First-principles data

CrDyO6Te in P-31c (600 K) was studied in r2SCAN+U, where its κL along a equals 5.9 W/m·K, its κph ∥ b equals 5.9 W/m·K and its lattice thermal conductivity along the c axis equals 4.9 W/m·K.